Simulation summary

Calculations on three-step thermal TaSi2 ALD on Si-terminated TaSi2(10-12) (pulse sequence Ta(N(CH3)2)5 → SiHCl3 → H2) (doses: 10 Pa for 2 s then 100 Pa for 10 s then 100 Pa for 10 s, with 5 s purges) with a mean-field microkinetic model on rev-vdW-DF2 (worse than guessing on published processes) (remark: this model missed its lab check; the model has no sink for the precursor's carbon, so any that stays limits growth; saturation is unsure, as dense layers rebuild the surface; no growth of TaSi2, with solid TaC favoured; that may be false, as this functional puts deposition too far uphill) yield a net number of Si atoms deposited per unit area per cycle at 300 °C of -0.088 atoms/nm² and a net number of Ta atoms deposited per unit area per cycle at 300 °C of -0.044 atoms/nm². Calculations on thermal ALD of TiSi2 on Si-terminated C54-TiSi2(111) from Ti(N(CH3)2)2Cl2, then SiH3Cl (doses: 10 Pa for 2 s then 100 Pa for 10 s, with 5 s purges) with a mean-field microkinetic model on rev-vdW-DF2 (worse than guessing on published processes) (remark: this model missed its lab check; growth from the precursor alone may be false; the model has no sink for the precursor's carbon, so any that stays limits growth; some by-products' volatility is assumed; saturation is unsure, as dense layers rebuild the surface; no growth of TiSi2, with solid SiC favoured; that may be false, as this functional puts deposition too far uphill; the precursor alone deposits more if its residues can form a compound) yield a net number of Si atoms deposited per unit area per cycle at 300 °C of 0.036 atoms/nm², a net number of Ti atoms deposited per unit area per cycle at 300 °C of 0.018 atoms/nm², a net number of Si atoms deposited per unit area per cycle at 400 °C of 0.11 atoms/nm² and a net number of Ti atoms deposited per unit area per cycle at 400 °C of 0.055 atoms/nm². With a mean-field microkinetic model on RPBE//rev-vdW-DF2 (worse than guessing on published processes), we obtain for thermal ALD, film: WSi2, starting surface: tetragonal WSi2(112), Si-terminated, pulse sequence: W(C6H6)2, Si2H6 (doses: 10 Pa for 2 s then 100 Pa for 10 s, with 5 s purges) (remark: this model missed its lab check; the model has no sink for the precursor's carbon, so any that stays limits growth; saturation is unsure, as dense layers rebuild the surface; no growth of WSi2; that may be false, as this functional puts deposition too far uphill) a net number of Si atoms deposited per unit area per cycle at 100 °C of 0.00 atoms/nm², a net number of W atoms deposited per unit area per cycle at 100 °C of 0.00 atoms/nm², a net number of Si atoms deposited per unit area per cycle at 200 °C of 0.00 atoms/nm² and a net number of W atoms deposited per unit area per cycle at 200 °C of 0.00 atoms/nm².